DFT results

Within PET-OMat-S (machine-learned potential), ordered Sn0.125Si0.875 (#146) (P = 6 GPa) is found to have a cell volume per atom of 18.5 Å^3/atom.